First-principles data

We ran r2SCAN on HSE06 geometries on Se on As's site next to a vacancy of Ga in zinc-blende GaAs (F-43m) (charge -1, spin 1/2, about Cs symmetry, nucleus: As with 4 Ga at 2.45 to 2.47 Å, 4.15 Å from the atom with the most spin, mean of 2 alike) (remark: probably depends on the cell's size; the isotropic part lacks core polarization; in a test radical the isotropic part was over 25% off the all-electron value) and found that its ⁷⁵As isotropic hfcc is 12.5 MHz and its ⁷⁵As dipolar hyperfine coupling A_dip (A∥ = A_iso + 2A_dip) is 10.4 MHz.
When a substitutional Se atom paired with a substitutional As atom (Se(Si)–As(Si)) in Si (charge 0, spin 1/2, about C3v symmetry, nucleus: As with 3 Si at 2.38 Å, part of the defect, 4.05 Å from the atom with the most spin) is calculated with hybrid DFT (HSE06) (remark: probably depends on the cell's size; rough, as it's sensitive to the k-mesh; the isotropic part lacks core polarization; in a test radical the isotropic part was over 25% off the all-electron value), the ⁷⁵As isotropic hfcc is 69.6 MHz and the ⁷⁵As dipolar hyperfine coupling A_dip (A∥ = A_iso + 2A_dip) is 0.60 MHz.
We ran hybrid DFT (HSE06) on As on Ga's site in β-Ga2O3 (C2/m) (charge +1, spin 1/2, on the Ga site with 4 O at a mean 1.84 Å, about Cs symmetry, nucleus: As with 4 O at 1.77 to 1.92 Å, part of the defect and with the most spin) (remark: this charge is never the stable one; the isotropic part lacks core polarization; in a test radical the isotropic part was over 25% off the all-electron value) and found that its ⁷⁵As isotropic hfcc is 4795 MHz and its ⁷⁵As dipolar hyperfine coupling A_dip (A∥ = A_iso + 2A_dip) is 60.0 MHz.